Calculated properties

Within ωB97M-V//ωB97X-D3(BJ), gaseous SnCl3(NHtBu) (name: (tert-butylamido)trichlorotin) is found to have a N 2p AO contribution to the ionized MO (vertical ionization) of 73 %, a C 2p AO contribution to the ionized MO (vertical ionization) of 12 %, a Cl 3p AO contribution to the ionized MO (vertical ionization) of 5 % and an RMS radius of the vertically ionized orbital of 1.6 angstrom.
Within ωB97M-V//ωB97X-D3(BJ), gaseous Mg(iPr-amd)2 (name: bis(N,N'-diisopropylacetamidinato)magnesium) is found to have a N 2p AO contribution to the ionized MO (vertical ionization) of 87 %, a C 2p AO contribution to the ionized MO (vertical ionization) of 7 % and an RMS radius of the vertically ionized orbital of 1.9 angstrom.
Within ωB97M-V//ωB97X-D3(BJ), gaseous BMe2(NSi2H6) (name: (disilylamino)dimethylborane) is found to have a N 2p AO contribution to the ionized MO (vertical ionization) of 57 %, a H 1s AO contribution to the ionized MO (vertical ionization) of 28 %, a B 2p AO contribution to the ionized MO (vertical ionization) of 6 %, a C 2p AO contribution to the ionized MO (vertical ionization) of 5 % and an RMS radius of the vertically ionized orbital of 1.9 angstrom.
Within ωB97M-V//ωB97X-D3(BJ), gaseous GaMe2(NHtBu) (name: (tert-butylamido)dimethylgallium) is found to have a N 2p AO contribution to the ionized MO (vertical ionization) of 76 %, a C 2p AO contribution to the ionized MO (vertical ionization) of 10 %, a Ga 4p AO contribution to the ionized MO (vertical ionization) of 7 % and an RMS radius of the vertically ionized orbital of 1.5 angstrom.